First-principles data

Pt9Zr2Y (space group P4/mmm, No. 123), W_{Zr}, site fraction 1/4 by r2SCAN+SOC => DOS within ~0.4 eV of EF 0.281 states/eV per atom
Pt4VSSe9 (space group P3m1, No. 156) by r2SCAN+D3(BJ) => DOS within ~0.4 eV of EF 0.287 states/eV per atom, spin polarisation of the electronic states near the Fermi level 55.16 %, largest atomic spin magnetic moment 1.646 Bohr magnetons
MoCo3 (space group I4/mmm) by DFT-LDA => DOS within ~0.4 eV of EF 1.245 states/eV per atom, spin polarisation of the electronic states near the Fermi level -14.35 %, largest atomic spin magnetic moment 0.822 Bohr magnetons
AlGaYLa (space group F-43m, No. 216), Zn_{Al}, site fraction 1/16 by GGA-PBEsol => DOS within ~0.4 eV of EF 0.524 states/eV per atom